First-principles data

Task: estimate the DD-PBE0 result for a single absorbed water molecule (intact H₂O or 2 OH) in bulk amorphous In-Zn oxide, In:Zn = 1:3 (remark: a learned potential made the glass; not checked against measurements, and a related check on crystals missed; the sites that gave a value needn't be typical).
Answer: standard deviation over sites beside voids of the energy as two hydroxyls less that as the whole molecule 0.14 eV